First-principles data

DFT-PBE run on Ag6SiMoO8 in R3, +2.25% biaxial strain in the (10-10) plane finished: mean electron effective mass = 0.57 electron masses